chlorinated monoclinic HfO2(-111), with 2.3 terminal Cl and 6.9 bridging Cl per nm², reaction Cl* + Hf(OtBu)4 → OtBu* + HfCl(OtBu)3 (Hf(OtBu)4 = tetrakis(tert-butoxo)hafnium), 1.31 nm² cell, gas at 10 Pa by transition-state theory on HSE06-D3(BJ)//r2SCAN+rVV10 (remark: not checked against measurements; includes the strain of a crowded layer) → log10 of the rate constant of desorption of the gaseous product in s⁻¹ (250 °C) 11.3
TiN (100), bare, reaction [C4H9S]* + GaCl3 → Cl* + [C4H9S]GaCl2 at a full inhibitor layer of butanethiol (bound by BuSH → C4H9S* + ½ H2; 5.6 per nm²), less one molecule per cell,, supercell area of 1.78 nm² by optB88-vdW//r2SCAN+rVV10 (remark: not checked against measurements; the reference layer relaxed to a lower form) → reaction energy (from the separated reactants to the separated products) 0.14 eV
clean W(110), H2O adsorbed on a full inhibitor layer of pyrrole (bound by pyrrole → C4H4N* + ½ H2; 4.7 per nm²), supercell area of 1.48 nm² by transition-state theory on optB88-vdW//r2SCAN+rVV10 (remark: r2SCAN+rVV10 missed its lab check on layers' densities and losses) → Arrhenius activation energy of molecular desorption (250 °C) 0.37 eV, log10 of the rate constant of molecular desorption in s⁻¹ (150 °C) 10.7, log10 of the rate constant of molecular desorption in s⁻¹ (250 °C) 11.6, log10 of the rate constant of molecular desorption in s⁻¹ (350 °C) 12.2, log10 of the rate constant of molecular desorption in s⁻¹ (450 °C) 12.5
methylated amorphous SiO2 (a model of SiOCH), with 2.8 Si-CH3 and 1.4 OH per nm², reaction Ru(tmm)(CO)3 → Ru(tmm)(CO)2* + CO (Ru(tmm)(CO)3 = tricarbonyl(trimethylenemethane)ruthenium) at a full inhibitor layer of (3-aminopropyl)triethoxysilane (bound by APTES + H* → SiC7H18NO2* + C2H6O; 0.7 per nm²), 1.45 nm² cell, gas at 10 Pa by transition-state theory on r2SCAN+rVV10 (remark: not checked against measurements; one patch of a glass that a learned potential made; the slab may have a lower form; with estimated vibrations) → log10 of the net rate per site in s⁻¹, ignoring competing reactions (150 °C) -17.0, log10 of the net rate per site in s⁻¹, ignoring competing reactions (250 °C) -13.8, log10 of the net rate per site in s⁻¹, ignoring competing reactions (350 °C) -11.7
wurtzite CoO(0001) with 5.7 bridging OH per nm² (a model of cobalt's native oxide), reaction O-H* + HfCl4 → O-HfCl3* + HCl at a full inhibitor layer of butylphosphonic acid (bound by BuPO3H2 → PC4H10O3* + H*; 2.8 per nm²), 1.40 nm² cell, gas at 10 Pa by transition-state theory on r2SCAN+rVV10 (remark: not checked against measurements; an unconfirmed saddle; other bonds change too; with estimated vibrations) → log10 of the prefactor of the reaction from the adsorbed state in s⁻¹ (250 °C) 13.1
bare amorphous Al2O3 surface, bis(ethylcyclopentadienyl)ruthenium adsorbed on a full inhibitor layer of aniline (bound by aniline → C6H6N* + H*; 2.7 per nm²), supercell area of 1.11 nm² by transition-state theory on rev-vdW-DF2//r2SCAN+rVV10 (remark: not checked against measurements; one patch of a glass that a learned potential made; with estimated vibrations) → Arrhenius activation energy of molecular desorption (250 °C) 1.07 eV, log10 of the rate constant of molecular desorption in s⁻¹ (150 °C) 5.5, log10 of the rate constant of molecular desorption in s⁻¹ (250 °C) 8.0, log10 of the rate constant of molecular desorption in s⁻¹ (350 °C) 9.6
clean Ru(0001), bis(acetylacetonato)dicarbonylruthenium adsorbed on a full inhibitor layer of bis(dimethylamino)dimethylsilane (bound by SiMe2(NMe2)2 → SiC6H17N2* + ½ H2; 1.9 per nm²), supercell area of 1.57 nm² by transition-state theory on optB88-vdW//r2SCAN+rVV10 (remark: not checked against measurements; with estimated vibrations) → Arrhenius activation energy of molecular desorption (250 °C) 0.86 eV, log10 of the rate constant of molecular desorption in s⁻¹ (150 °C) 8.5, log10 of the rate constant of molecular desorption in s⁻¹ (250 °C) 10.5, log10 of the rate constant of molecular desorption in s⁻¹ (350 °C) 11.8
silicon (100)-(2×1) surface in which every dimer carries one NH2 group and one hydrogen atom (NH2 always on the same side of the row), reaction N-H* + MoOCl4 → N-MoOCl3* + HCl, supercell area of 1.18 nm² by r2SCAN+rVV10 (remark: this method missed its lab check on barriers; the path was followed in a higher electronic state) → transition-state energy (relative to the separated reactants) -0.75 eV
clean Cu(111), reaction [C4H9S]* + Si(NCO)4 → NCO* + [C4H9S]Si(NCO)3 at a full inhibitor layer of butanethiol (bound by BuSH → C4H9S* + ½ H2; 6.1 per nm²), supercell area of 1.48 nm² by rev-vdW-DF2//r2SCAN+rVV10 (remark: not checked against measurements; a surface atom is drawn up, over an unknown barrier; an inhibitor lifts off the surface, over an unknown barrier; from a constrained structure, not a true saddle) → transition-state energy (relative to the separated reactants) 3.89 eV, activation barrier (from the adsorbed state) 4.26 eV
hydroxylated (0001) surface of hexagonal La2O3 with 10.0 OH groups per nm², tricarbonyl(trimethylenemethane)ruthenium adsorbed on a full inhibitor layer of aniline (bound by aniline + OH* → C6H6N* + H2O; 3.3 per nm²), supercell area of 1.20 nm² by ωB97M-V//r2SCAN+rVV10 (remark: not checked against measurements; includes a rearrangement of the surface; the slab has a lower form; the surface has many forms, and lower ones may exist) → molecular adsorption energy (negative if bound) -0.78 eV
hydroxylated monoclinic ZrO2(-111), with 4.5 bridging OH per nm², carrying the product of Ru(chd)(CO)3 → Ru(chd)(CO)2* + CO, H2 adsorbed, supercell area of 1.33 nm² by r2SCAN+rVV10 → change in the cell's dipole moment on adsorption (positive if its positive end points outward) 0.02 e Å, zero-point correction to the adsorption energy 0.07 eV, harmonic entropy of adsorption (250 °C, 1 bar) -80 J/(mol K)
bare cubic TaN(100), distorted, reaction Ru(chd)(CO)3 → Ru(chd)(CO)2* + CO* (Ru(chd)(CO)3 = tricarbonyl(1,3-cyclohexadiene)ruthenium), 1.54 nm² cell by r2SCAN+rVV10 (remark: this method missed its lab check on barriers; a structure isn't fully relaxed; the ideal slab's distortion is peculiar to this cell; the saddle may be that of another motion) → activation barrier (from the adsorbed state) 0.70 eV, transition-state energy (relative to the separated reactants) -2.59 eV